C interstitial near the SiO<sub>2</sub>/4H-SiC(11-20) interface, in amorphous SiO<sub>2</sub>, 4.7 Å from interface 1, coordinated by 2 O and 1 Si in charge state +2 and by 1 O and 2 Si in charge state -2
functional: TASK
remark: one site in one model; includes a wider rearrangement of the stack; not converged with the cell's size; the same calculation in HSE06 missed its lab check
ε(+2/0) − E<sub>VBM</sub>, 4H-SiC: 1.03 eV

O vacancy near the Al<sub>2</sub>O<sub>3</sub>/4H-SiC(0001) interface, 0.5 Å into the amorphous Al2O3 from interface 2, the C face, (000-1), of 4H-SiC against Al2O3, at a site bonded to 1 Al + 1 C
functional: HISS
remark: one site in one model; the same calculation in HSE06 missed its lab check
ε(+1/0) − E<sub>VBM</sub>, 4H-SiC: 0.46 eV